{"compound": "In5Cu2Ag", "space_group": "No. 8", "system": "-2.4% equibiaxial strain in (001)", "method": "r2SCAN+SOC", "remark": "doubtful: the k-mesh, or the interpolation on it, may be too coarse", "density of states within about 0.2 eV of the Fermi level [states/eV per atom]": 0.324}